First-principles data

We ran DD-r2SCANH with spin-orbit coupling on CsGaS₃ (P2₁/c, no. 14) and found that its smallest vertical gap relative to the band gap Eg, both from DD-r2SCANH is 0.04 eV. When Sr₃Ga₂O₆ (R3̄, no. 148) is calculated with DD-r2SCANH with spin-orbit coupling, the smallest vertical gap relative to the band gap Eg, both from DD-r2SCANH is 0.00 eV. When La2Bi4O9 (C2) is calculated with DD-r2SCANH with spin-orbit coupling, the smallest vertical gap relative to the band gap Eg, both from DD-r2SCANH is 0.10 eV. We ran DD-r2SCANH on α-Al₂O₃ and found that its smallest vertical gap relative to the band gap Eg, both from DD-r2SCANH is 0.00 eV. When LuOF (P2₁/c, no. 14) is calculated with DD-r2SCANH with spin-orbit coupling, the smallest vertical gap relative to the band gap Eg, both from DD-r2SCANH is 0.09 eV. When Mg₂AlAsN₄ (Pmn2₁, no. 31) is calculated with DD-r2SCANH with spin-orbit coupling, the smallest vertical gap relative to the band gap Eg, both from DD-r2SCANH is 0.02 eV. We ran DD-r2SCANH with spin-orbit coupling on La₂MgGeO₆ (R3̄, no. 148) and found that its smallest vertical gap relative to the band gap Eg, both from DD-r2SCANH is 0.10 eV. When Tm₃Sb₅O₁₂ (I4̄3m, no. 217) is calculated with DD-r2SCANH (remark: 4f levels left out), the smallest vertical gap relative to the band gap Eg, both from DD-r2SCANH is 0.01 eV. We ran DD-r2SCANH with spin-orbit coupling on ordered MgSe₀.₂S₀.₈ (C2/m, no. 12) and found that its smallest vertical gap relative to the band gap Eg, both from DD-r2SCANH is 0.15 eV. We ran DD-r2SCANH with spin-orbit coupling on BaLu₂O₄ (Cmcm, no. 63) and found that its smallest vertical gap relative to the band gap Eg, both from DD-r2SCANH is 0.02 eV. We ran DD-r2SCANH with spin-orbit coupling on Tl₃Cu₃Ta₂S₈ (C2, no. 5) and found that its smallest vertical gap relative to the band gap Eg, both from DD-r2SCANH is 0.35 eV. When BaPd₂S₃ (P2₁/m, no. 11) is calculated with DD-r2SCANH with spin-orbit coupling, the smallest vertical gap relative to the band gap Eg, both from DD-r2SCANH is 0.20 eV. When ZnGa2GeN4 (Pmn21) is calculated with DD-r2SCANH with spin-orbit coupling, the smallest vertical gap relative to the band gap Eg, both from DD-r2SCANH is 0.00 eV. We ran DD-r2SCANH with spin-orbit coupling on CdBe₄Te₅ (I4̄, no. 82) and found that its smallest vertical gap relative to the band gap Eg, both from DD-r2SCANH is 0.68 eV. When HfGeO4 (I41/a) is calculated with DD-r2SCANH with spin-orbit coupling, the smallest vertical gap relative to the band gap Eg, both from DD-r2SCANH is 0.18 eV. We ran DD-r2SCANH with spin-orbit coupling on Li₃Nb₃TeO₁₂ (R3, no. 146) and found that its smallest vertical gap relative to the band gap Eg, both from DD-r2SCANH is 0.10 eV. We ran DD-r2SCANH with spin-orbit coupling on CaTiGe₂O₆ (P2₁/c, no. 14) and found that its smallest vertical gap relative to the band gap Eg, both from DD-r2SCANH is 0.00 eV. When S (P3221) is calculated with DD-r2SCANH, the smallest vertical gap relative to the band gap Eg, both from DD-r2SCANH is 0.19 eV. We ran DD-r2SCANH with spin-orbit coupling on Mg₃TeO₆ (R3̄, no. 148) and found that its smallest vertical gap relative to the band gap Eg, both from DD-r2SCANH is 0.22 eV. We ran DD-r2SCANH with spin-orbit coupling on CaZrGe2O7 (C2) and found that its smallest vertical gap relative to the band gap Eg, both from DD-r2SCANH is 0.00 eV. We ran DD-r2SCANH with spin-orbit coupling on La₆WO₁₂ (R3̄, no. 148) and found that its smallest vertical gap relative to the band gap Eg, both from DD-r2SCANH is 0.03 eV. We ran DD-r2SCANH with spin-orbit coupling on zircon-type YAsO4 (I41/amd) and found that its smallest vertical gap relative to the band gap Eg, both from DD-r2SCANH is 0.00 eV. We ran DD-r2SCANH with spin-orbit coupling on AgTa₃O₈ (P2₁/c, no. 14) and found that its smallest vertical gap relative to the band gap Eg, both from DD-r2SCANH is 0.09 eV. We ran DD-r2SCANH with spin-orbit coupling on MgCdZn2S4 (I-42m) and found that its smallest vertical gap relative to the band gap Eg, both from DD-r2SCANH is 0.00 eV. We ran DD-r2SCANH with spin-orbit coupling on Sr2AlNbO6 (Fm-3m) and found that its smallest vertical gap relative to the band gap Eg, both from DD-r2SCANH is 0.00 eV. When Ca3ZnTe4 (P-43m) is calculated with DD-r2SCANH with spin-orbit coupling, the smallest vertical gap relative to the band gap Eg, both from DD-r2SCANH is 0.00 eV. When Sr4Ta6O19 (I23) is calculated with DD-r2SCANH with spin-orbit coupling, the smallest vertical gap relative to the band gap Eg, both from DD-r2SCANH is 0.00 eV. When HfSi₂O₆ (C2/c, no. 15) is calculated with DD-r2SCANH with spin-orbit coupling, the smallest vertical gap relative to the band gap Eg, both from DD-r2SCANH is 0.03 eV.